Simulation summary

an interstitial O2 molecule in amorphous InGaZnO4 of low density (5.53 g/cm³) (at a site beside a void where it rests at charge 0 as a triplet O2 molecule, with O bonded to no metal, and O bonded to no metal) was studied in HISS (remark: a learned potential made the glass; not checked against measurements, and a related check on crystals missed; one site in one model), where its transition level ε(0/−) measured down from the CBM equals 1.07 eV.